Simulation summary

bare W(110) slab, inhibitor layer of (tert-butyl)(dimethylamino)dimethylsilane (bound by SiMe2(tBu)(NMe2) → SiC8H20N* + ½ H2), slab cell with a surface area of 1.48 nm² by RPBE//r2SCAN+rVV10 (remark: r2SCAN+rVV10 missed its lab check on layers' densities and losses; its electronic state is in doubt) => reaction energy per newly adsorbed molecule as the surface density rises from 0 to 0.7 molecules/nm² 0.61 eV
bare TiN(100) surface, (ethylcyclopentadienyl)(pyrrolyl)ruthenium adsorbed on a full inhibitor layer of acetic acid (bound by AcOH → C2H3O2* + ½ H2; 5.6 per nm²), slab cell with a surface area of 1.78 nm² by r2SCAN+rVV10 (remark: not checked against measurements; its electronic state is in doubt) => E_ads of the molecule (negative = bound) -0.60 eV
β-Si3N4(0001) with 6.0 OH and 6.0 NH per nm², carrying the product of O-H* + Mo(PhEt)2 → O-Mo(PhEt)(PhEt·H)*, reaction Mo(PhEt)(PhEt·H)* + H2 → MoH(PhEt)* + PhEt·H2, slab cell with a surface area of 1.50 nm² by ωB97M-V//r2SCAN+rVV10 (remark: not checked against measurements; a higher saddle may lie on the way; a lower path may exist; the reference surface relaxed to a lower form; the slab has a lower form; the surface rearranged as it relaxed) => activation energy from the adsorbed state 1.38 eV, apparent activation energy relative to the separated reactants 1.29 eV
a-HfO₂ surface covered with fluorine at 6.7 atoms/nm², Mo(CO)6 adsorbed, slab cell with a surface area of 1.19 nm² by transition-state theory on HSE06-D3(BJ)//r2SCAN+rVV10 (remark: not checked against measurements; includes a rearrangement of the surface; one patch of a glass that a learned potential made; the slab has a lower form) => Arrhenius activation energy Ea,des for desorption of the intact molecule, T = 250 °C 0.88 eV, log10 k_des (k_des in s⁻¹) for desorption of the intact molecule at 150 °C 7.1, log10 k_des (k_des in s⁻¹) for desorption of the intact molecule at 250 °C 9.1, log10 k_des (k_des in s⁻¹) for desorption of the intact molecule at 350 °C 10.4, log10 k_des (k_des in s⁻¹) for desorption of the intact molecule at 450 °C 11.4
amorphous SiO₂ with 4.1 OH per 100 Å² of surface, reaction O-[C4H12NSi]* + Mo(NMe2)4 → O-Mo(NMe2)3* + [C4H12NSi]NMe2 (Mo(NMe2)4 = tetrakis(dimethylamido)molybdenum) at a full inhibitor layer of bis(dimethylamino)dimethylsilane (bound by SiMe2(NMe2)2 + H* → SiC4H12N* + C2H7N; 2.1 per nm²), slab cell with a surface area of 1.45 nm² by rev-vdW-DF2//r2SCAN+rVV10 (remark: not checked against measurements; its electronic state is in doubt; one patch of a glass that a learned potential made; the slab has a lower form) => reaction energy with the products still adsorbed, referenced to the separated reactants 1.24 eV
bare Ru(101̄0) slab, MoCl5 adsorbed on a full inhibitor layer of aniline (bound by aniline → C6H6N* + ½ H2; 3.3 per nm²), slab cell with a surface area of 0.92 nm² by transition-state theory on r2SCAN+rVV10 (remark: not checked against measurements; each molecule is taken to wait as the bound ion; r2SCAN+rVV10's magnetism here may be an artefact; the adsorbed precursor is ionized, so this holds only at about one per cell; with estimated vibrations) => Arrhenius activation energy Ea,des for desorption of the intact molecule, T = 400 °C 1.95 eV, log10(ν_des / s⁻¹) for desorption of the intact molecule at 400 °C 16.8, log10 k_des (k_des in s⁻¹) for desorption of the intact molecule at 250 °C -2.0, log10 k_des (k_des in s⁻¹) for desorption of the intact molecule at 400 °C 2.2, log10 k_des (k_des in s⁻¹) for desorption of the intact molecule at 550 °C 4.9
bare Cu(111) slab, reaction [C2H3O2]* + HfI4 → I* + [C2H3O2]HfI3* at a full inhibitor layer of acetic acid (bound by AcOH → C2H3O2* + ½ H2; 6.7 per nm²), slab cell with a surface area of 1.48 nm² by rev-vdW-DF2//r2SCAN+rVV10 (remark: not checked against measurements; the top may be a constrained point on the way into the layer) => apparent activation energy relative to the separated reactants -0.16 eV
Si₀.₅Ge₀.₅(100) with OH on the Si end and H on the Ge end of each dimer, placed on alternate sides of the row, reaction MoF6 → MoF6* (in which the surface's Si-Ge bond parts), slab cell with a surface area of 1.22 nm² by r2SCAN+rVV10 (remark: this method missed its lab check on barriers; a spin crossing wasn't calculated; its electronic state is in doubt; one random arrangement of the alloy; the path was followed in a higher electronic state) => apparent activation energy relative to the separated reactants -0.42 eV
clean distorted cubic-phase TaN(100), reaction hexyne → C6H10* (in which its C bonds to the surface's N; hexyne = 3-hexyne), slab cell with a surface area of 1.54 nm² by r2SCAN+rVV10 (remark: this method missed its lab check on barriers; a structure isn't fully relaxed; the ideal slab's distortion is peculiar to this cell) => activation energy from the adsorbed state 1.33 eV, apparent activation energy relative to the separated reactants -1.13 eV